gaseous AgF2, name: silver difluoride
functional: binary-encounter-Bethe (BEB) theory on Hartree-Fock orbitals with an ωB97M-V threshold
remark: not checked against measurements; Hartree-Fock's electronic state may differ from DFT's
⟨σ_ion v⟩ for Maxwellian electrons at kT_e = 2 eV: 3.3e-17 m³/s
⟨σ_ion v⟩ for Maxwellian electrons at kT_e = 3 eV: 4.2e-16 m³/s
⟨σ_ion v⟩ for Maxwellian electrons at kT_e = 5 eV: 4e-15 m³/s
⟨σ_ion v⟩ for Maxwellian electrons at kT_e = 10 eV: 2.9e-14 m³/s

gaseous TiF3(NH2), name: amidotrifluorotitanium
functional: binary-encounter-Bethe (BEB) theory on Hartree-Fock orbitals with an ωB97M-V threshold
remark: not checked against measurements; Hartree-Fock's electronic state may differ from DFT's
⟨σ_ion v⟩ for Maxwellian electrons at kT_e = 2 eV: 5.9e-17 m³/s
⟨σ_ion v⟩ for Maxwellian electrons at kT_e = 3 eV: 5.9e-16 m³/s
⟨σ_ion v⟩ for Maxwellian electrons at kT_e = 5 eV: 5e-15 m³/s
⟨σ_ion v⟩ for Maxwellian electrons at kT_e = 10 eV: 3.5e-14 m³/s

gaseous B(OH)3, name: trihydroxyborane
functional: binary-encounter-Bethe (BEB) theory on Hartree-Fock orbitals with an ωB97M-V threshold
remark: not checked against measurements
⟨σ_ion v⟩ for Maxwellian electrons at kT_e = 2 eV: 4.6e-17 m³/s
⟨σ_ion v⟩ for Maxwellian electrons at kT_e = 3 eV: 5.5e-16 m³/s
⟨σ_ion v⟩ for Maxwellian electrons at kT_e = 5 eV: 5e-15 m³/s
⟨σ_ion v⟩ for Maxwellian electrons at kT_e = 10 eV: 3.4e-14 m³/s

gaseous ZnPh2, name: diphenylzinc
functional: binary-encounter-Bethe (BEB) theory on Hartree-Fock orbitals with an ωB97M-V threshold
remark: not checked against measurements
⟨σ_ion v⟩ for Maxwellian electrons at kT_e = 2 eV: 1.2e-15 m³/s
⟨σ_ion v⟩ for Maxwellian electrons at kT_e = 3 eV: 8e-15 m³/s
⟨σ_ion v⟩ for Maxwellian electrons at kT_e = 5 eV: 4.4e-14 m³/s
⟨σ_ion v⟩ for Maxwellian electrons at kT_e = 10 eV: 2e-13 m³/s

gaseous IrOBr3, name: tribromooxoiridium
functional: binary-encounter-Bethe (BEB) theory on Hartree-Fock orbitals with an ωB97M-V threshold
remark: not checked against measurements; Hartree-Fock's electronic state may differ from DFT's
⟨σ_ion v⟩ for Maxwellian electrons at kT_e = 2 eV: 4.3e-16 m³/s
⟨σ_ion v⟩ for Maxwellian electrons at kT_e = 3 eV: 3.6e-15 m³/s
⟨σ_ion v⟩ for Maxwellian electrons at kT_e = 5 eV: 2.3e-14 m³/s
⟨σ_ion v⟩ for Maxwellian electrons at kT_e = 10 eV: 1.2e-13 m³/s

gaseous Ge(OH)(acac), name: (acetylacetonato)(hydroxo)germanium
functional: binary-encounter-Bethe (BEB) theory on Hartree-Fock orbitals with an ωB97M-V threshold
remark: not checked against measurements
⟨σ_ion v⟩ for Maxwellian electrons at kT_e = 2 eV: 4.7e-16 m³/s
⟨σ_ion v⟩ for Maxwellian electrons at kT_e = 3 eV: 3.4e-15 m³/s
⟨σ_ion v⟩ for Maxwellian electrons at kT_e = 5 eV: 2.2e-14 m³/s
⟨σ_ion v⟩ for Maxwellian electrons at kT_e = 10 eV: 1.2e-13 m³/s

gaseous Ru(CO), name: carbonylruthenium
functional: binary-encounter-Bethe (BEB) theory on Hartree-Fock orbitals with an ωB97M-V threshold
remark: not checked against measurements; Hartree-Fock's electronic state may differ from DFT's
⟨σ_ion v⟩ for Maxwellian electrons at kT_e = 2 eV: 6.6e-16 m³/s
⟨σ_ion v⟩ for Maxwellian electrons at kT_e = 3 eV: 3.8e-15 m³/s
⟨σ_ion v⟩ for Maxwellian electrons at kT_e = 5 eV: 1.8e-14 m³/s
⟨σ_ion v⟩ for Maxwellian electrons at kT_e = 10 eV: 7.6e-14 m³/s

gaseous HfClBr, name: bromochlorohafnium
functional: binary-encounter-Bethe (BEB) theory on Hartree-Fock orbitals with an ωB97M-V threshold
remark: not checked against measurements; Hartree-Fock's electronic state may differ from DFT's; spin-contaminated
⟨σ_ion v⟩ for Maxwellian electrons at kT_e = 2 eV: 6.4e-16 m³/s
⟨σ_ion v⟩ for Maxwellian electrons at kT_e = 3 eV: 4.2e-15 m³/s
⟨σ_ion v⟩ for Maxwellian electrons at kT_e = 5 eV: 2.3e-14 m³/s
⟨σ_ion v⟩ for Maxwellian electrons at kT_e = 10 eV: 1e-13 m³/s

gaseous GaMe2(NMe3), name: dimethyl(trimethylamine)gallium
functional: binary-encounter-Bethe (BEB) theory on Hartree-Fock orbitals with an ωB97M-V threshold
remark: not checked against measurements
⟨σ_ion v⟩ for Maxwellian electrons at kT_e = 2 eV: 1.7e-15 m³/s
⟨σ_ion v⟩ for Maxwellian electrons at kT_e = 3 eV: 7.3e-15 m³/s
⟨σ_ion v⟩ for Maxwellian electrons at kT_e = 5 eV: 3.3e-14 m³/s
⟨σ_ion v⟩ for Maxwellian electrons at kT_e = 10 eV: 1.5e-13 m³/s

gaseous (CH2SiCl2)2, name: 1,1,3,3-tetrachloro-1,3-disilacyclobutane
functional: binary-encounter-Bethe (BEB) theory on Hartree-Fock orbitals with an ωB97M-V threshold
remark: not checked against measurements
⟨σ_ion v⟩ for Maxwellian electrons at kT_e = 2 eV: 2.9e-16 m³/s
⟨σ_ion v⟩ for Maxwellian electrons at kT_e = 3 eV: 3.1e-15 m³/s
⟨σ_ion v⟩ for Maxwellian electrons at kT_e = 5 eV: 2.4e-14 m³/s
⟨σ_ion v⟩ for Maxwellian electrons at kT_e = 10 eV: 1.4e-13 m³/s

gaseous PF2Cl, name: chlorodifluorophosphine
functional: binary-encounter-Bethe (BEB) theory on Hartree-Fock orbitals with an ωB97M-V threshold
remark: not checked against measurements
⟨σ_ion v⟩ for Maxwellian electrons at kT_e = 2 eV: 7.6e-17 m³/s
⟨σ_ion v⟩ for Maxwellian electrons at kT_e = 3 eV: 8e-16 m³/s
⟨σ_ion v⟩ for Maxwellian electrons at kT_e = 5 eV: 6.4e-15 m³/s
⟨σ_ion v⟩ for Maxwellian electrons at kT_e = 10 eV: 4e-14 m³/s

gaseous Me2SO2, name: dimethyl sulfone
functional: binary-encounter-Bethe (BEB) theory on Hartree-Fock orbitals with an ωB97M-V threshold
remark: not checked against measurements
⟨σ_ion v⟩ for Maxwellian electrons at kT_e = 2 eV: 8.8e-17 m³/s
⟨σ_ion v⟩ for Maxwellian electrons at kT_e = 3 eV: 9.7e-16 m³/s
⟨σ_ion v⟩ for Maxwellian electrons at kT_e = 5 eV: 8.3e-15 m³/s
⟨σ_ion v⟩ for Maxwellian electrons at kT_e = 10 eV: 5.5e-14 m³/s

gaseous YBr, name: yttrium monobromide
functional: binary-encounter-Bethe (BEB) theory on Hartree-Fock orbitals with an ωB97M-V threshold
remark: not checked against measurements; Hartree-Fock's electronic state may differ from DFT's
⟨σ_ion v⟩ for Maxwellian electrons at kT_e = 2 eV: 2.4e-15 m³/s
⟨σ_ion v⟩ for Maxwellian electrons at kT_e = 3 eV: 1e-14 m³/s
⟨σ_ion v⟩ for Maxwellian electrons at kT_e = 5 eV: 3.7e-14 m³/s
⟨σ_ion v⟩ for Maxwellian electrons at kT_e = 10 eV: 1.2e-13 m³/s

gaseous MoCp(NH2), name: amido(cyclopentadienyl)molybdenum
functional: binary-encounter-Bethe (BEB) theory on Hartree-Fock orbitals with an ωB97M-V threshold
remark: not checked against measurements; Hartree-Fock's electronic state may differ from DFT's
⟨σ_ion v⟩ for Maxwellian electrons at kT_e = 2 eV: 1.5e-15 m³/s
⟨σ_ion v⟩ for Maxwellian electrons at kT_e = 3 eV: 7.6e-15 m³/s
⟨σ_ion v⟩ for Maxwellian electrons at kT_e = 5 eV: 3.6e-14 m³/s
⟨σ_ion v⟩ for Maxwellian electrons at kT_e = 10 eV: 1.5e-13 m³/s

gaseous TaCl5, name: tantalum pentachloride
functional: binary-encounter-Bethe (BEB) theory on Hartree-Fock orbitals with an ωB97M-V threshold
remark: not checked against measurements; Hartree-Fock's electronic state may differ from DFT's
⟨σ_ion v⟩ for Maxwellian electrons at kT_e = 2 eV: 2.3e-16 m³/s
⟨σ_ion v⟩ for Maxwellian electrons at kT_e = 3 eV: 2.5e-15 m³/s
⟨σ_ion v⟩ for Maxwellian electrons at kT_e = 5 eV: 2e-14 m³/s
⟨σ_ion v⟩ for Maxwellian electrons at kT_e = 10 eV: 1.2e-13 m³/s

gaseous NMe, name: methylnitrogen
functional: binary-encounter-Bethe (BEB) theory on Hartree-Fock orbitals with an ωB97M-V threshold
remark: not checked against measurements
⟨σ_ion v⟩ for Maxwellian electrons at kT_e = 2 eV: 6.4e-17 m³/s
⟨σ_ion v⟩ for Maxwellian electrons at kT_e = 3 eV: 6.1e-16 m³/s
⟨σ_ion v⟩ for Maxwellian electrons at kT_e = 5 eV: 4.6e-15 m³/s
⟨σ_ion v⟩ for Maxwellian electrons at kT_e = 10 eV: 2.7e-14 m³/s

gaseous CH2ClBr, name: bromochloromethane
functional: binary-encounter-Bethe (BEB) theory on Hartree-Fock orbitals with an ωB97M-V threshold
remark: not checked against measurements
⟨σ_ion v⟩ for Maxwellian electrons at kT_e = 2 eV: 2.4e-16 m³/s
⟨σ_ion v⟩ for Maxwellian electrons at kT_e = 3 eV: 2.1e-15 m³/s
⟨σ_ion v⟩ for Maxwellian electrons at kT_e = 5 eV: 1.4e-14 m³/s
⟨σ_ion v⟩ for Maxwellian electrons at kT_e = 10 eV: 7.1e-14 m³/s

gaseous CH2=CMeCOOMe, name: methyl methacrylate
functional: binary-encounter-Bethe (BEB) theory on Hartree-Fock orbitals with an ωB97M-V threshold
remark: not checked against measurements
⟨σ_ion v⟩ for Maxwellian electrons at kT_e = 2 eV: 1.9e-16 m³/s
⟨σ_ion v⟩ for Maxwellian electrons at kT_e = 3 eV: 1.7e-15 m³/s
⟨σ_ion v⟩ for Maxwellian electrons at kT_e = 5 eV: 1.3e-14 m³/s
⟨σ_ion v⟩ for Maxwellian electrons at kT_e = 10 eV: 7.9e-14 m³/s

gaseous BiOCl, name: chlorooxobismuth
functional: binary-encounter-Bethe (BEB) theory on Hartree-Fock orbitals with an ωB97M-V threshold
remark: not checked against measurements
⟨σ_ion v⟩ for Maxwellian electrons at kT_e = 2 eV: 2.3e-16 m³/s
⟨σ_ion v⟩ for Maxwellian electrons at kT_e = 3 eV: 1.9e-15 m³/s
⟨σ_ion v⟩ for Maxwellian electrons at kT_e = 5 eV: 1.3e-14 m³/s
⟨σ_ion v⟩ for Maxwellian electrons at kT_e = 10 eV: 6.5e-14 m³/s

gaseous Mo(PMe3), name: (trimethylphosphine)molybdenum
functional: binary-encounter-Bethe (BEB) theory on Hartree-Fock orbitals with an ωB97M-V threshold
remark: not checked against measurements; Hartree-Fock's electronic state may differ from DFT's; a ground state's spin is unsure
⟨σ_ion v⟩ for Maxwellian electrons at kT_e = 2 eV: 4.6e-15 m³/s
⟨σ_ion v⟩ for Maxwellian electrons at kT_e = 3 eV: 1.6e-14 m³/s
⟨σ_ion v⟩ for Maxwellian electrons at kT_e = 5 eV: 5.3e-14 m³/s
⟨σ_ion v⟩ for Maxwellian electrons at kT_e = 10 eV: 1.8e-13 m³/s

gaseous HfCp2(OMe), name: bis(cyclopentadienyl)(methoxo)hafnium
functional: binary-encounter-Bethe (BEB) theory on Hartree-Fock orbitals with an ωB97M-V threshold
remark: not checked against measurements; Hartree-Fock's electronic state may differ from DFT's
⟨σ_ion v⟩ for Maxwellian electrons at kT_e = 2 eV: 2.6e-15 m³/s
⟨σ_ion v⟩ for Maxwellian electrons at kT_e = 3 eV: 1.2e-14 m³/s
⟨σ_ion v⟩ for Maxwellian electrons at kT_e = 5 eV: 5.5e-14 m³/s
⟨σ_ion v⟩ for Maxwellian electrons at kT_e = 10 eV: 2.3e-13 m³/s

gaseous SnH2Cl2, name: dichlorodihydridotin
functional: binary-encounter-Bethe (BEB) theory on Hartree-Fock orbitals with an ωB97M-V threshold
remark: not checked against measurements
⟨σ_ion v⟩ for Maxwellian electrons at kT_e = 2 eV: 1.7e-16 m³/s
⟨σ_ion v⟩ for Maxwellian electrons at kT_e = 3 eV: 1.8e-15 m³/s
⟨σ_ion v⟩ for Maxwellian electrons at kT_e = 5 eV: 1.3e-14 m³/s
⟨σ_ion v⟩ for Maxwellian electrons at kT_e = 10 eV: 7.4e-14 m³/s

gaseous NF3, name: nitrogen trifluoride
functional: binary-encounter-Bethe (BEB) theory on Hartree-Fock orbitals with an ωB97M-V threshold
remark: not checked against measurements
⟨σ_ion v⟩ for Maxwellian electrons at kT_e = 2 eV: 8e-18 m³/s
⟨σ_ion v⟩ for Maxwellian electrons at kT_e = 3 eV: 1.3e-16 m³/s
⟨σ_ion v⟩ for Maxwellian electrons at kT_e = 5 eV: 1.6e-15 m³/s
⟨σ_ion v⟩ for Maxwellian electrons at kT_e = 10 eV: 1.4e-14 m³/s

gaseous ZnMe(tBu), name: (tert-butyl)(methyl)zinc
functional: binary-encounter-Bethe (BEB) theory on Hartree-Fock orbitals with an ωB97M-V threshold
remark: not checked against measurements
⟨σ_ion v⟩ for Maxwellian electrons at kT_e = 2 eV: 4.9e-16 m³/s
⟨σ_ion v⟩ for Maxwellian electrons at kT_e = 3 eV: 3.5e-15 m³/s
⟨σ_ion v⟩ for Maxwellian electrons at kT_e = 5 eV: 2.2e-14 m³/s
⟨σ_ion v⟩ for Maxwellian electrons at kT_e = 10 eV: 1.1e-13 m³/s